Computed values

a-InGaZnO4 obtained at a quenching rate of 270 K ps⁻¹, O atom (bonded to 1 In, 1 Ga and 2 Zn; 3.21 Å from the defect) at interstitial H (charge -1; as H on metal; nearest metals Ga at 1.5 Å, Zn at 2.5 Å, In at 2.6 Å, Zn at 2.9 Å and In at 3.3 Å)
functional: DFT (r2SCAN)
remark: not checked against measurements; a learned potential made the glass; usually not the lowest form at this charge; without the cell's charged background, about 0.2 eV higher per unit of positive charge; with the core hole its sign may differ
initial-state O 1s core-level shift (CLS) from the mean O binding energy in the defect-free film: 0.33 eV
change in the atom's initial-state O 1s binding energy on introducing the defect: 0.12 eV